DFT results

Formula  Case  Method  Wiberg bond order (WBO) of the gallium–nitrogen bond to the leaving group  Intrinsic atomic orbital partial charge on the central gallium atom [e]  net atomic charge of the leaving N from IAO population analysis [e]  WBI of the forming Ga–F bond
first transition state of Ga-N bond breaking in the wet etching of GaN by aqueous HF₂⁻ (cluster model Ga(NH₂)₂(NH₃)-NHGa(NH₂)₂(NH₃))  3 further explicit waters, etchant at 1 mol/L, a path on which the metal first binds the new group; at this point: Ga-F forms  ωB97M-V/SMD//B3LYP-D4  0.49  1.19  -0.92  0.16